Computed values

PBEsol on r2SCAN geometries gives an extra Zn atom in amorphous SiOₓ with x = 1.5 (charge 0, mean over cells' lowest sites) (remark: not checked against measurements; the glass is a bond-switching model) an E_sol (ref. bulk Zn) of 1.43 eV and a formation energy with μ_Zn set to the energy of an isolated Zn atom of -0.16 eV.